compound; space group; system; method; remark; substitution energy [eV]
Al₈CuCoRu₂; P4/mmm; Fe-on-Ru substitution (next to 8 Al and 2 Co), substituted fraction x = 1/8; PBEsol; doubtful: it includes the strain energy of another functional's geometry; 0.4